Calculated properties

r2SCAN+rVV10 gives the reaction C2H5* → C2H5(g) (desorption of a radical) at a surface In atom on H/InN(0001), with the reaction site excluded from the H coverage (75% H coverage of the top-layer atoms, H bonded to a neighbouring In, lateral cell area 1.30 nm²) a pre-cleavage In-C bond length of 2.20 angstrom.